First-principles data

barium silver indium selenide BaAg<sub>2</sub>InSe<sub>4</sub> (space group I-42m), neutral point defect V<sub>Se</sub>, 32-site supercell, all Δμ = 0 relative to the elemental phases | r²SCAN | formation energy: 1.10 eV
intermetallic La<sub>2</sub>Ga<sub>2</sub>Sn (space group P4/mbm), neutral point defect V<sub>Sn</sub>, 30-site supercell, all Δμ = 0 relative to the elemental phases | BEEF-vdW (remark: doubtful: it includes the strain energy of another functional's geometry) | formation energy: 2.25 eV
intermetallic Ru<sub>5</sub>Rh<sub>4</sub>Pt (space group Pm), neutral point defect Ru<sub>Rh</sub> (next to 2 Pt, 4 Rh and 6 Ru), 40-site supercell, all Δμ = 0 relative to the elemental phases | HSE (remark: doubtful: it includes the strain energy of another functional's geometry) | formation energy: -0.13 eV
intermetallic WPd<sub>2</sub> (space group I4/mmm), neutral point defect V<sub>Pd</sub>, 27-atom cell, Pd-rich growth conditions | GGA-PBEsol | formation energy: 2.43 eV
MgZr<sub>3</sub>Pt<sub>2</sub>PdAl<sub>2</sub> (space group Cm), neutral point defect V<sub>Al</sub>, 27-site supercell, all Δμ = 0 relative to the elemental phases | r²SCAN | formation energy: 2.47 eV
niobium tungsten sulfide NbW<sub>4</sub>S<sub>10</sub> (space group Cm), neutral point defect V<sub>S</sub> (site 3 of 10), 30-site supercell, all Δμ = 0 relative to the elemental phases | PET-OMAD-S (machine-learned potential) (remark: doubtful: it includes the strain energy of another functional's geometry) | formation energy: 3.39 eV
zirconium tantalum tin sulfide ZrTaSn<sub>2</sub>S<sub>8</sub> (space group P2/m), neutral point defect Sn<sub>i</sub>, 24-site supercell, all Δμ = 0 relative to the elemental phases | r²SCAN (remark: doubtful: it includes the strain energy of another functional's geometry) | formation energy: 1.65 eV
ordered Hg<sub>0.5</sub>Zn<sub>0.5</sub>Se<sub>0.25</sub>Te<sub>0.75</sub> (space group Pm), neutral point defect V<sub>Zn</sub> (site 2 of 4), 32-site supercell, all Δμ = 0 relative to the elemental phases | GGA-PBEsol | formation energy: 1.81 eV
tantalum tungsten selenide TaWSe<sub>4</sub> (space group P-6m2), neutral point defect Se<sub>W</sub>, 24-site supercell, all Δμ = 0 relative to the elemental phases | PET-OMat-S (machine-learned potential) (remark: doubtful: it includes the strain energy of another functional's geometry) | formation energy: 4.08 eV
SnGeSi10 (space group P3m1), neutral Ge-on-Si antisite (site 5 of 10), 48-atom cell, from the pure elements | GAM (remark: doubtful: it includes the strain energy of another functional's geometry) | formation energy: 0.06 eV
intermetallic CaYPd<sub>6</sub> (space group P4/mmm), neutral point defect Y<sub>Pd</sub> (next to 4 Ca and 8 Pd), 32-site supercell, all Δμ = 0 relative to the elemental phases | r2SCAN+SOC (remark: doubtful: it includes the strain energy of another functional's geometry) | formation energy: -0.87 eV
yttrium scandium sulfide Y<sub>4</sub>ScS<sub>5</sub> (space group I4/mmm), neutral point defect V<sub>S</sub> (next to 1 Sc and 5 Y), 50-site supercell, all Δμ = 0 relative to the elemental phases | r²SCAN | formation energy: 4.47 eV
Cu7Al (space group Fm-3m), neutral Al-on-Cu antisite (next to 2 Al and 10 Cu), 32-atom cell, Cu-rich | MS-B86bl (remark: doubtful: it includes the strain energy of another functional's geometry) | formation energy: 0.53 eV
intermetallic Nb<sub>6</sub>Mo<sub>5</sub>Pt (space group C2/m), neutral point defect Nb<sub>Mo</sub> (site 3 of 3), 24-site supercell, all Δμ = 0 relative to the elemental phases | r2SCAN+SOC (remark: doubtful: it includes the strain energy of another functional's geometry) | formation energy: 0.14 eV
indium gallium aluminum nitride In<sub>3</sub>GaAl<sub>3</sub>N<sub>7</sub> (space group Cm), neutral point defect N<sub>i</sub>, 42-site supercell, all Δμ = 0 relative to the elemental phases | r2SCAN+rVV10 (remark: doubtful: it includes the strain energy of another functional's geometry) | formation energy: 3.59 eV
CoAlSi (space group F-43m), neutral Co-on-Al antisite, 24-atom cell, from the pure elements | r²SCAN | formation energy: 0.66 eV
ordered In<sub>0.875</sub>Al<sub>0.125</sub> (space group Fm-3m), neutral point defect V<sub>In</sub> (next to 12 In), 32-atom cell, Al-rich growth conditions | r²SCAN (remark: doubtful) | formation energy: -0.12 eV
Na2SnF6 (space group P-31m), neutral F vacancy, 27-atom cell, from the pure elements | SevenNet-0 (machine-learned potential) | formation energy: 4.11 eV
yttrium scandium oxide Y<sub>2</sub>Sc<sub>2</sub>O (space group P4/mmm), neutral point defect V<sub>Sc</sub> (12-fold site), 30-site supercell, all Δμ = 0 relative to the elemental phases | r²SCAN | formation energy: 1.81 eV
inverse perovskite Ca3NTl, V_Ca× defect, 40-atom cell, chemical potentials of the pure elements | LDA | formation energy: 3.00 eV
intermetallic Ti<sub>4</sub>Nb<sub>3</sub> (space group P2<sub>1</sub>/m), neutral point defect V<sub>Nb</sub> (site 1 of 3), 28-atom cell, Nb-rich growth conditions | GGA-PBEsol | formation energy: 2.14 eV
TaPtS<sub>2</sub>Se<sub>2</sub> (space group P3m1), neutral point defect Pt<sub>Ta</sub>, 24-site supercell, all Δμ = 0 relative to the elemental phases | r2SCAN+rVV10 | formation energy: 2.42 eV
BaPtBiO6 (space group P312), neutral H interstitial, 27-atom cell, from the pure elements | OFR2 (remark: doubtful: it includes the strain energy of another functional's geometry) | formation energy: -1.52 eV
CdZn5S6 (space group Cm), neutral Zn-on-Cd antisite, 48-atom cell, from the pure elements | MACE-MPA-0 (machine-learned potential) | formation energy: -0.42 eV
SrTaNO<sub>2</sub> (space group Pm), neutral point defect V<sub>Ta</sub> (next to 3 N and 3 O), 30-site supercell, all Δμ = 0 relative to the elemental phases | rSCAN (remark: doubtful: it includes the strain energy of another functional's geometry) | formation energy: 8.42 eV
Ba2AgCu (space group R3m), neutral Ba vacancy (site 1 of 2), 28-atom cell, from the pure elements | r²SCAN | formation energy: 1.88 eV
Yb2FeS4 (space group Fd-3m), neutral Fe vacancy, 28-atom cell, from the pure elements | MACE-MPA-0 (machine-learned potential) | formation energy: 4.28 eV
ordered In<sub>0.75</sub>Al<sub>0.25</sub>As (space group I-42m), neutral point defect As<sub>Al</sub>, 40-site supercell, all Δμ = 0 relative to the elemental phases | HSE (remark: doubtful: it includes the strain energy of another functional's geometry) | formation energy: 2.58 eV
intermetallic Ba<sub>2</sub>Pt<sub>4</sub>Ga<sub>3</sub>Sn (space group P-4m2), neutral point defect Sn<sub>Pt</sub> (site 2 of 3), 30-site supercell, all Δμ = 0 relative to the elemental phases | vdW-DF-C09 (remark: doubtful: it includes the strain energy of another functional's geometry) | formation energy: 0.80 eV
intermetallic Mg<sub>3</sub>Al<sub>13</sub> (space group Amm2), neutral point defect V<sub>Al</sub> (site 7 of 7), 32-atom cell, Mg-rich growth conditions | WC (remark: doubtful: it includes the strain energy of another functional's geometry) | formation energy: 0.87 eV
LiSb<sub>3</sub>O<sub>8</sub> (space group P2<sub>1</sub>/c), neutral point defect O<sub>i</sub>, 48-site supercell, all Δμ = 0 relative to the elemental phases | r2SCAN+D3(BJ) (remark: doubtful: the cell isn't fully relaxed) | formation energy: 2.41 eV
wurtzite boron monophosphide, neutral point defect P<sub>i</sub>, 36-atom cell, B-rich growth conditions | GGA-PBEsol | formation energy: 7.98 eV